At the PBEsol level, an aluminum atom occupying a nickel lattice site (Al_Ni) in hexagonal YNi₃Cu₂ (P6/mmm) (1 in 18) shows a substitution energy E_sub of -0.88 eV.
According to r²SCAN+rVV10, tetragonal Sc₂AlSi₂ (P4/mbm) has an average DOS within approximately ±0.4 eV of the Fermi level of 0.349 states/eV per atom.